DFT results

ZrFe2SiB (space group #63) by DFT (r2SCAN) → magnetization M 0.00 μ_B/atom
LiMgBe2H7 (space group #5) by DFT (r2SCAN) → volume per atom 8.5 Å³ per atom
FeP2O7 (space group #4) by DFT (r2SCAN) → mass density 3.11 g/cm^3, cohesive energy per atom 5.13 eV atom⁻¹
ZnMn4O5 (space group #160) by r²SCAN+U → volume per atom 12.9 Å³ per atom
Li5MnN4 (space group #59), compare: mixture by RPBE against the same mixture → RPBE formation energy with respect to the mixture of competing phases -31 meV atom⁻¹
BaPrFe2O6 (space group #139) by DFT (r2SCAN) → volume per atom 12.0 Å³ per atom
ThNi3Pd2 (space group #65) by DFT (r2SCAN) → volume per atom 15.5 Å³ per atom
Cs2TiSiS5 (space group #2) by r²SCAN+rVV10 → magnetization M 0.00 μ_B/atom